| formula | space group | theory | remark | result |
|---|---|---|---|---|
| SrCr₂As₂ | I4/mmm, tetragonal | r²SCAN | - | mean atoms-in-molecules (AIM) charge on Sr 1.45 e; mean atoms-in-molecules (AIM) charge on Cr 0.71 e; mean atoms-in-molecules (AIM) charge on As -1.44 e |
| Ru₅CuAl₆ | Immm, orthorhombic | r²SCAN | - | plasma frequency ω_p 4.07 eV; r.m.s. Fermi speed 4.68 ×10⁵ m/s; figure of merit ρ_0λ 15.4 ×10⁻¹⁶ Ω m²; min. plasma freq. 3.08 eV; Drude plasma energy (maximum over directions) 4.69 eV; ρ_0λ along the best axis 12.9 ×10⁻¹⁶ Ω m² |
| Zr₅Sb₃N | P6₃/mcm, hexagonal | r²SCAN | - | avg. Im ε_inter for λ from 800 to 2500 nm 35 |
| Y₆Ru₅Ga | Immm, orthorhombic | r²SCAN | - | mean atoms-in-molecules (AIM) charge on Y 1.51 e; mean atoms-in-molecules (AIM) charge on Ru -1.60 e; mean atoms-in-molecules (AIM) charge on Ga -1.10 e |
| Sc₂PdGe₂ | P4/mbm, tetragonal | r²SCAN | metallic, and in good metals electrons carry most of the heat | B/G 1.80; longitudinal sound velocity v_L 5.59 km s⁻¹; shear wave velocity 3.15 km s⁻¹; Debye-averaged speed of sound 3.51 km s⁻¹; θ_D 400 K; minimum lattice thermal conductivity κ_min 0.97 W/m-K |
| Ca2AgZn | P21/m | r²SCAN | - | G-modulus 14.5 GPa; elastic modulus 38.5 GPa; Poisson ratio (ν) 0.32; mass density 3.96 g/cm^3; inverse volume compressibility 35.7 GPa; elastic anisotropy (universal index) 0.87 |
| Ra2Cu2NpSe5 | C2/m | r2SCAN+rVV10 | - | Cu 3d orbital occupancy per atom 9.7; centroid of the occupied Cu 3d PDOS (E_VBM = 0) -2.00 eV; Np 6d orbital occupancy per atom 2.4; Np 5f orbital occupancy per atom 4.0; centroid of the occupied Np 5f PDOS (E_VBM = 0) -1.17 eV; Se 4p orbital occupancy per atom 4.9 |
| CdUTiO6 | P-31c | r²SCAN | - | convex hull distance ΔE_hull 43 meV atom⁻¹; atomization energy per atom 5.98 eV per atom; mass density 6.95 g/cm^3; heat of formation with spin-orbit effects included -2.866 eV per atom |
| K₃Ho₃US₈ | R3̄m, rhombohedral | r2SCAN+rVV10 | - | effective mass of electrons 11.00 mₑ |
| FrInPb | P4/nmm, tetragonal | r²SCAN | - | Fermi-level DOS including spin-orbit effects 0.14 per eV per atom |
| RuAuZn | P4/nmm, tetragonal | r²SCAN | - | 11 component of the elastic stiffness tensor in Voigt notation 321 GPa; 12 component of the elastic stiffness tensor in Voigt notation 93.4 GPa; 13 component of the elastic stiffness tensor in Voigt notation 140 GPa; 33 component of the elastic stiffness tensor in Voigt notation 185 GPa; 44 component of the elastic stiffness tensor in Voigt notation 36.0 GPa; 66 component of the elastic stiffness tensor in Voigt notation 62.2 GPa |
| Mg₃CuGa₁₂ | P4/mmm, tetragonal | r²SCAN | - | imaginary part of the interband dielectric function at 3 eV 8.1; imaginary part of the interband dielectric function at 5 eV 2.3 |
| KTiVF6 | C2/c | r2SCAN+U shifted to the HSE06 gap | - | refractive index at 589 nm nearly normal to the ab plane 1.44; real part of the refractive index for E ∥ b at 589 nm 1.47; index of refraction at 589 nm along a principal axis tilted 4° from a 1.49 |
| ZrNbIr₆ | P4/mmm, tetragonal | r²SCAN | - | minimum Ir–Ir interatomic distance 2.74 Å; nearest-neighbour Nb–Ir distance 2.74 Å; nearest-neighbour Zr–Ir distance 2.78 Å |
| MnScGaS₄ | Pnma, orthorhombic | r2SCAN shifted to the HSE06 gap | - | n_a(589 nm) 2.70; real part of the refractive index for E ∥ b at 589 nm 2.62; c-axis refractive index at 589 nm 2.75 |
| Li₂YUF₈ | I4̄, tetragonal | r2SCAN+U | - | E_VBM − E_VBM(opposite spin) 5.85 eV; conduction band edge splitting ΔE_c between spin channels 0.17 eV |
| Nb₂Pt | P4₂/mnm, tetragonal | r²SCAN | - | 11 component of the elastic stiffness tensor in Voigt notation 399 GPa; 12 component of the elastic stiffness tensor in Voigt notation 152 GPa; 13 component of the elastic stiffness tensor in Voigt notation 126 GPa; 33 component of the elastic stiffness tensor in Voigt notation 429 GPa; 44 component of the elastic stiffness tensor in Voigt notation 82.4 GPa; 66 component of the elastic stiffness tensor in Voigt notation 109 GPa |
| CaZrTeO₆ | P3̄1c, trigonal | HSE06 | - | computed band gap 5.0 eV |
| Y3AsSe2 | Immm | r²SCAN | - | DOS at the Fermi level 0.39 per eV per atom |
| TiVIr₂ | Cmcm, orthorhombic | r²SCAN | - | ρλ product along the least favorable axis 21.1 ×10⁻¹⁶ Ω m² |
| LiRaVF6 | C2 | HSE06 | - | computed band gap 3.7 eV |
| GeTeSe | Immm | r2SCAN+rVV10 | - | imaginary part of the interband dielectric function at 3 eV 7.3; imaginary part of the interband dielectric function at 5 eV 9.0 |
| BiInSe3 | Pnma | r2SCAN+rVV10 | - | In quadrupolar coupling constant C_Q (absolute value) 132 MHz; highest nuclear quadrupole resonance frequency of indium 21.2 MHz |
| Ti₂Ni₂Sb | P4/mbm, tetragonal | r²SCAN | - | K_0 153 GPa |